| Crystal | System | Method | Remark | Result |
|---|---|---|---|---|
| polar orthorhombic (Pca21) ZrO2 with Si on 6.25% of the cation sites | (111) film at +1% biaxial strain, one quasi-random Zr30Si2O64 cell, lowest unconstrained path found for polarization reversal in 32 formula units | r²SCAN+rVV10 | the polar phase is strongly distorted | volume per cation site (at the transition state) 34.03 Å³; calculated band gap (at the transition state) 4.44 eV |
| polar orthorhombic (Pca21) ZrO2 with Ge on 6.25% of the cation sites and uncompensated vacancies on 3.12% of the O sites | stress-free, one quasi-random Zr30Ge2O62 cell, uniform polarization reversal with the polar and spacer layers swapping roles | r²SCAN+rVV10 | - | volume per cation site (at the transition state) 34.12 Å³; calculated band gap (at the transition state) 2.80 eV |
| charge-compensated Mo-doped polar orthorhombic Hf₀.₅Zr₀.₅O₂ (Pca2_1) with Mo on 12.5% and vacancies on 6.25% of the cation sites | fully relaxed, one Zr₁₄Hf₁₂Mo₄O₆₄ SQS, lowest unconstrained polarization switching pathway found for 32 f.u. | r²SCAN+rVV10 | - | volume per cation site (at the transition state) 33.78 Å³; calculated band gap (at the transition state) 2.19 eV |
| tetragonal (P42/nmc) Hf0.5Zr0.5O2 with Ce on 6.25% of the cation sites | clamped to the polar phase's (001) plane at -3% biaxial strain, in its own lowest orientation, one quasi-random Hf15Zr15Ce2O64 cell | r²SCAN+rVV10 | - | volume per cation site 33.01 Å³; mean in-plane stress (positive if tensile) -8.9 GPa |
| antipolar orthorhombic (Pbca) ZrO2 with Ba on 3.12% of the cation sites and compensating vacancies on 1.56% of the O sites | clamped to the polar phase's (001) plane at -2% biaxial strain, in its own lowest orientation, one quasi-random Zr31BaO63 cell | r²SCAN+rVV10 | - | volume per cation site 34.03 Å³; mean in-plane stress (positive if tensile) 0.2 GPa |
| polar orthorhombic (Pca21) HfO2 with Al on 6.25% of the cation sites and compensating vacancies on 1.56% of the O sites | (001) film at -1% biaxial strain, one quasi-random Hf30Al2O63 cell, lowest unconstrained path found for polarization reversal in 32 formula units | r²SCAN+rVV10 | - | volume per cation site (at the transition state) 32.41 Å³; calculated band gap (at the transition state) 4.32 eV |
| monoclinic (P21/c) ZrO2 with Ga on 6.25% of the cation sites and compensating vacancies on 1.56% of the O sites | clamped to the polar phase's (111) plane at +3% biaxial strain, in its own lowest orientation, one quasi-random Zr30Ga2O63 cell | r²SCAN+rVV10 | - | volume per cation site 34.19 Å³; mean in-plane stress (positive if tensile) 0.4 GPa |
| polar orthorhombic (Pca21) Hf0.5Zr0.5O2 with Ce on 25% of the cation sites | stress-free, one quasi-random Hf12Zr12Ce8O64 cell, uniform polarization reversal with oxygen crossing the cation planes, through Pbcm | r²SCAN+rVV10 | - | volume per cation site (at the transition state) 34.69 Å³; calculated band gap (at the transition state) 2.07 eV |
| Ce-doped polar orthorhombic (Pca2_1) HfO₂ with Ce on 12.5% of cation sites, the dopants filling adjacent cation planes normal to the polar phase's c axis in turn | Hf₂₈Ce₄O₆₄ simulation cell under stress-free conditions, homogeneous 180° switching through the Pbcm structure with oxygen crossing the metal-atom planes | r²SCAN+rVV10 | - | volume per cation site (at the transition state) 33.27 Å³; calculated band gap (at the transition state) 2.36 eV |
| polar orthorhombic (Pca21) HfO2 with In on 12.5% of the cation sites and Nb on 12.5% of the cation sites | stress-free, one quasi-random Hf24In4Nb4O64 cell, lowest unconstrained path found for polarization reversal in 32 formula units | r²SCAN+rVV10 | the saddle is unconfirmed | volume per cation site (at the transition state) 34.96 Å³; calculated band gap (at the transition state) 3.83 eV |
| polar orthorhombic (Pca21) ZrO2 with Yb on 6.25% of the cation sites and compensating vacancies on 1.56% of the O sites | stress-free, one quasi-random Zr30Yb2O63 cell, lowest unconstrained path found for polarization reversal in 32 formula units | r²SCAN+rVV10 | 4f levels left out | volume per cation site (at the transition state) 34.12 Å³; calculated band gap (at the transition state) 4.20 eV |
| wurtzite AlN with compensating vacancies on 2.08% of the cation sites and compensating vacancies on 2.08% of the N sites | stress-free, Al47N47 cell | r²SCAN+rVV10 | - | volume per cation site 20.92 Å³; c/a ratio 1.598; mean internal parameter u 0.3880 |
| cubic zinc-blende AlN with 8.33% of the cations substituted by Zn and 8.33% by Hf | fully relaxed, single Al₄₀Zn₄Hf₄N₄₈ SQS | r²SCAN+rVV10 | - | volume per cation site 21.73 Å³ |
| Ge:ZrO₂ in the antipolar Pbca phase, 6.25 cation% Ge | epitaxially strained to the (001) plane of the polar phase at +1% biaxial strain, in its own lowest-energy orientation, single Zr₃₀Ge₂O₆₄ SQS | r²SCAN+rVV10 | - | volume per cation site 33.81 Å³; mean in-plane stress (positive if tensile) 5.7 GPa |
| antipolar orthorhombic (Pbca) ZrO2 with La on 3.12% of the cation sites and F on 1.56% of the anion sites | stress-free, one quasi-random Zr31LaO63F cell | r²SCAN+rVV10 | - | volume per cation site 34.05 Å³ |
| tetragonal HfO₂:Sc,Ta (P42/nmc, 12.5% Sc and 12.5% Ta relative to all cations) | fully relaxed, single Hf₂₄Sc₄Ta₄O₆₄ SQS | r²SCAN+rVV10 | the tetragonal cell is distorted, and is tetragonal only on average | volume per cation site 32.98 Å³ |
| tetragonal Hf₀.₅Zr₀.₅O₂:Y,Ta (P42/nmc, 12.5% Y and 12.5% Ta relative to all cations) | fully relaxed, single Hf₁₂Zr₁₂Y₄Ta₄O₆₄ SQS | r²SCAN+rVV10 | - | volume per cation site 33.72 Å³ |
| polar Pca2₁ phase of HfO₂ with 3.12 cat.% Si | fully relaxed, single Hf₃₁SiO₆₄ SQS | r²SCAN+rVV10 | - | volume per cation site 33.00 Å³; mean polar displacement of the anions from their fluorite sites 0.261 Å |
| wurtzite AlN with Ca on 12.5% of the cation sites and Sn on 12.5% of the cation sites | stress-free, one quasi-random Al36Ca6Sn6N48 cell | r²SCAN+rVV10 | - | volume per cation site 23.35 Å³; c/a ratio 1.590; mean internal parameter u 0.3840 |
| GaN (wurtzite), Zn content 25% and Zr content 25% of cation sites | fully relaxed, one Ga₂₄Zn₁₂Zr₁₂N₄₈ SQS, lowest unconstrained polarization switching pathway found for 48 f.u. | r²SCAN+rVV10 | - | volume per cation site (at the transition state) 25.22 Å³; c/a ratio (at the transition state) 1.578; calculated band gap (at the transition state) 1.69 eV |
| antipolar ZrO₂ (orthorhombic, Pbca, No. 61) with cation-site occupancies of 6.25% La and 3.12% Si and a compensating O-site vacancy fraction of 1.56% | fully relaxed, single Zr₂₉La₂SiO₆₃ SQS | r²SCAN+rVV10 | - | volume per cation site 34.34 Å³ |
| rock salt AlN with Ca on 8.33% of the cation sites and Ta on 4.17% of the cation sites | stress-free, one quasi-random Al42Ca4Ta2N48 cell | r²SCAN+rVV10 | - | volume per cation site 17.72 Å³ |
| Sc-doped wurtzite AlN with Sc on 8.33% of cation sites | ε = +3% (biaxial), (0001) film, Al₄₄Sc₄N₄₈ SQS supercell, collective wurtzite-to-wurtzite inversion via the layered-hexagonal geometry | r²SCAN+rVV10 | - | volume per cation site (at the transition state) 19.39 Å³; c/a ratio (at the transition state) 1.321; calculated band gap (at the transition state) 3.06 eV |
| tetragonal (P42/nmc) ZrO2 with La on 6.25% of the cation sites and V on 6.25% of the cation sites | stress-free, one quasi-random Zr28La2V2O64 cell | r²SCAN+rVV10 | - | volume per cation site 34.33 Å³ |
| Sr-doped polar orthorhombic Hf₀.₅Zr₀.₅O₂ (Pca2₁) with Sr on 3.12% of cation sites and charge-compensating vacancies on 1.56% of O sites | zero stress, single Zr₁₆Hf₁₅SrO₆₃ SQS, homogeneous polarization switching via the tetragonal phase | r²SCAN+rVV10 | - | volume per cation site (at the transition state) 33.88 Å³; calculated band gap (at the transition state) 4.30 eV |
| La/Nb co-substituted Pca2₁ ZrO₂ (La on 12.5% of cation sites, Nb on 12.5% of cation sites) | zero stress, single Zr₂₄La₄Nb₄O₆₄ SQS, homogeneous polarization switching via the tetragonal phase | r²SCAN+rVV10 | the polar phase is strongly distorted | volume per cation site (at the transition state) 35.34 Å³; calculated band gap (at the transition state) 3.64 eV |
| antipolar orthorhombic (Pbca) ZrO2 with C on 12.5% of the cation sites | stress-free, one quasi-random Zr28C4O64 cell | r²SCAN+rVV10 | - | volume per cation site 34.04 Å³ |
| GaN (wurtzite), Zn content 6.25% and W content 2.08% of cation sites | fully relaxed, single Ga₄₄Zn₃WN₄₈ SQS | r²SCAN+rVV10 | - | volume per cation site 22.83 Å³; c/a ratio 1.626; mean internal parameter u 0.3776 |
| Sc-doped polar orthorhombic Hf₀.₅Zr₀.₅O₂ (Pca2₁) with Sc on 6.25% of cation sites and charge-compensating vacancies on 1.56% of O sites | ε = +1% (biaxial), (001) film, Hf₁₅Zr₁₅Sc₂O₆₃ SQS supercell, uniform P reversal, spacer and polar layers trading places | r²SCAN+rVV10 | - | volume per cation site (at the transition state) 34.23 Å³; calculated band gap (at the transition state) 3.95 eV |
| Y-doped wurtzite Ga₀.₇₅Sc₀.₂₅N with Y on 8.33% of cation sites | fully relaxed, single Ga₃₂Sc₁₂Y₄N₄₈ SQS | r²SCAN+rVV10 | - | volume per cation site 24.92 Å³; c/a ratio 1.563; mean internal parameter u 0.3889 |
| AlN (wurtzite), Mg content 8.33% and Hf content 8.33% of cation sites | (0001)-oriented film at +2% biaxial strain, single Al₄₀Mg₄Hf₄N₄₈ special quasirandom structure | r²SCAN+rVV10 | - | volume per cation site 22.27 Å³; c/a ratio 1.520; mean internal parameter u 0.3940; mean in-plane stress (positive if tensile) 7.5 GPa |
| Y/Ta co-substituted Pca2₁ ZrO₂ (Y on 6.25% of cation sites, Ta on 6.25% of cation sites) | stress-free, one SQS (Zr₂₈Y₂Ta₂O₆₄), homogeneous switching, polar layers become spacers and spacers become polar | r²SCAN+rVV10 | the band's highest image may be no saddle; another path to the same state is lower | volume per cation site (at the transition state) 36.88 Å³; calculated band gap (at the transition state) 4.66 eV |